First-principles data

Within DFT (r2SCAN), In2SiS (space group R3m) is found to have an average DOS within approximately ±0.4 eV of the Fermi level of 0.147 states/eV per atom.

Within vdW-DF-cx, a 2D sheet of portlandite CaH2O2 (1L) is found to have an ionization potential of 5.0 eV.